formula, symmetry, system, functional, specific surface energy [J m-2]
Co3Fe13, P4/mmm, (211)-oriented surface, DFT-r2SCAN, 2.74